A Si dangling bond (backed by three Si, a centre of the Pb family) near the interface of HfO2/SiO2 on Si(110) (0.7 Å into the Si from interface 1, the upper (110) face of Si against SiO2, total charge 0, reaction: Si• + H2 → Si-H + H) was studied in r2SCAN+rVV10 (remark: one path at one site in one model; the end was held apart, and is no minimum; a doubtful saddle; no saddle lies above both ends; the same calculation in HSE06 missed its lab check), where its reverse barrier equals 0.00 eV. Within HISS, O vacancy near the amorphous SiO₂/amorphous InGaZnO₄ interface (3.1 Å into the amorphous InGaZnO4 from interface 2, total charge +2, reaction: H in the O vacancy + H on a nearby anion → the vacancy + H2) (remark: one path at one site in one model; the H2 is bound to the site; the end is hardly a minimum; not checked against measurements) is found to have a reverse barrier of 0.02 eV. The reaction Si2H6(g) → SiH3* + SiH3* (dissociative adsorption; the two halves go to facing atoms of two dimer rows) at whichever two nearby dimer atoms give the lowest path (bare Si and bare Si) on clean Si(001)-2×1, calculated in a cell of four dimers (lateral cell area of 1.18 nm²) was studied in HSE06-D3(BJ)//r2SCAN+rVV10 (remark: r2SCAN+rVV10 missed its lab check on barriers; a spin crossing wasn't calculated; a state with two lone dangling bonds may have a lower, spin-polarized form; its electronic state is in doubt), where its reverse barrier equals 1.98 eV. Within rev-vdW-DF2//r2SCAN+rVV10, the etch step (*N)3Si(NH2) + HF(g) → (*N)3SiF + NH3(g) (HF replacing NH2) on β-Si3N4(10-10) with 4.5 NH2 and 4.5 NH per nm² (1.32 nm² cell) (remark: r2SCAN+rVV10 missed its lab check on barriers; a higher saddle may lie on the way; the saddle covers only a later part of the step; the saddle covers only part of the step) is found to have a backward barrier from the surface-bound products of 1.54 eV. A Si dangling bond (backed by three Si, a model of the Pb1 centre) near the interface of interface between Si₄O₅N₂ and Si(001) (1.0 Å into the Si from interface 2, total charge -1, reaction: Si-H → bare Si + H in a nearby bond) was studied in DFT-r2SCAN (remark: one path at one site in one model; the products have a lower arrangement; a carrier stays in the bands, so the reacting atoms have another charge; the same calculation in HSE06 missed its lab check), where its reverse barrier equals 0.35 eV and its energy of reaction (final minus initial state) equals 2.06 eV. The etch step (*O)2SiF2 + F(g) → (*O)SiF3 + *O• (F• breaking the Si-O back bond, from the Si side) on am-SiO₂ with 4.1 F per nm² of surface (bonded neighbors of one Si in the initial state: F (1.56 Å), F (1.58 Å), O (1.60 Å), O (1.61 Å), lateral cell area 1.45 nm²) was studied in HSE06-D3(BJ)//r2SCAN+rVV10 (remark: this method missed its lab check on barriers; one patch of a glass that a learned potential made; one site of one small amorphous model; semilocal DFT tends to lower or remove radicals' barriers; the saddle covers only a later part of the step; the saddle covers only part of the step; the surface is metastable, as it has a lower form), where its reverse barrier equals 0.60 eV. Within r2SCAN+rVV10, the etch step *AlCl + *O + HF(g) + HF(g) → *AlCl-F + *O-H + HF(g) (HF splitting its H-F bond over AlCl and O, with a second HF as the proton's relay) on alpha-Al₂O₃ (0001) after chlorination, with 5.1 singly coordinated Cl and 5.1 bridging OH per nm² (1.37 nm² slab model) (remark: not checked against measurements; a higher saddle may lie on the way; the saddle covers only a later part of the step; the saddle covers only part of the step) is found to have a backward barrier from the surface-bound products of 0.34 eV. The reaction O-H* + InMe2(dmp) → O-InMe(dmp)* + CH4 (first ligand exchange; dmp = 3-dimethylaminopropyl) on β-Ga₂O₃(010), hydroxylated, terminal OH 5.8 nm⁻², bridging OH 5.8 nm⁻² (lateral cell area of 1.37 nm²) was studied in RPBE//r2SCAN+rVV10 (remark: r2SCAN+rVV10 missed its lab check on barriers; a higher saddle may lie on the way; a lower path may exist; other bonds change too), where its backward barrier from the adsorbed products equals 1.70 eV. a C dangling bond (backed by three Si, a C adatom over a second-layer C) near the interface of nitrided SiO2 on the polar faces of 4H-SiC (0.5 Å into the amorphous SiO2 from interface 1, the Si face, (0001), of 4H-SiC against nitrided SiO2, total charge +1, reaction: C-H + H in a bond of the channel → bare C + H2) was studied in DFT-HSE06 (remark: one path at one site in one model; the bonds that change differ from those named; an end point may not be fully relaxed; more than one step, with one saddle converged; the path dips below its end; this method missed its lab check), where its reverse barrier equals 1.23 eV.